Simulation summary

With rVV10, we obtain for Ba₃BiAs₄ in Immm, #71 (+1.5% [001] uniaxial strain) a volume of 34.7 Å³/atom.